Calculated properties

| formula | case | functional | remark | segregation energy from a substitutional site in bulk NiSi2 (negative if bound) (most stable site) [eV] |
|---|---|---|---|---|
| C1 (CaF2-type) NiSi2 with Ni substituted on Si sites at the Σ11 (113)[1-10] symmetric tilt grain boundary | one antisite atom per 0.72 nm² | PBEsol | not checked against measurements | 0.18 |